With PBEsol, we obtain for a Si substitutional on Bi in tetragonal La7Bi2SbN2 (space group I4/mmm, no. 139) (1 out of 4) a DOS within ~0.4 eV of EF of 0.739 states/eV per atom. With r2SCAN, we obtain for a B substitutional on C (next to 1 Nb and 5 Ti) in monoclinic Ti3Nb2C4 (space group C2/m, no. 12) (1 out of 12) a DOS within ~0.4 eV of EF of 0.330 states/eV per atom. Calculations on a neutral Au monovacancy (site 2 of 3) in orthorhombic Au5Cu3 (space group Cmmm, no. 65) (32-atom host supercell) with r2SCAN yield a DOS within ~0.4 eV of EF of 0.282 states/eV per atom. With r2SCAN+SOC, we obtain for Cl substituting for N (3-fold site) in BaHf3N4 (space group P63/mmc) (1 in 24) a DOS within ~0.4 eV of EF of 0.268 states/eV per atom. Calculations on orthorhombic CrPd5Ru3 (space group Imm2, no. 44) with PBEsol yield a DOS within ~0.4 eV of EF of 1.084 states/eV per atom and a ΔH_mix relative to CrRu8 (I4/mmm) and CrPd8 (I4/mmm) of 101.7 meV per atom. Calculations on a neutral P-on-Cu antisite (next to 10 Cu and 2 P) in tetragonal Cu8P (space group I4/mmm, no. 139) (27-atom host supercell) with r2SCAN yield a DOS within ~0.4 eV of EF of 0.306 states/eV per atom. Calculations on monoclinic TaSn2S4Se2 (space group C2/m, no. 12) with HISS yield a DOS within ~0.4 eV of EF of 0.160 states/eV per atom. With HSE06, we obtain for a neutral Nb-on-Co antisite (site 6 of 6) in monoclinic Nb3MoCo8 (space group Cm, no. 8) (36-atom host supercell) a DOS within ~0.4 eV of EF of 0.802 states/eV per atom. With PBEsol, we obtain for Mo15Co (space group Pm-3m) a DOS within ~0.4 eV of EF of 0.820 states/eV per atom, a spin polarization P close to the Fermi level of -4.01 % and a maximum site-projected spin moment of 1.263 μB. With r2SCAN, we obtain for Ni substituting for Fe (site 4 of 4) in Fe13Co2Pt (space group P4/mmm) (7.69% Ni) a DOS within ~0.4 eV of EF of 0.519 states/eV per atom, a spin polarization P close to the Fermi level of -49.63 %, a total spin moment ms of the cell of 38.74 μB and a maximum site-projected spin moment of 3.013 μB. Calculations on a Hf substitutional on vanadium (next to 2 Ti, 3 V and 9 W) in trigonal Ti2V5W5 (space group P3m1, no. 156) (1 out of 15) with PBEsol yield a DOS within ~0.4 eV of EF of 1.185 states/eV per atom. Calculations on a neutral Au-on-Ga antisite (site 2 of 3) in La2IrAu3Ga4 (space group P-4m2) (30-atom cell) with r2SCAN+rVV10 yield a DOS within ~0.4 eV of EF of 0.526 states/eV per atom.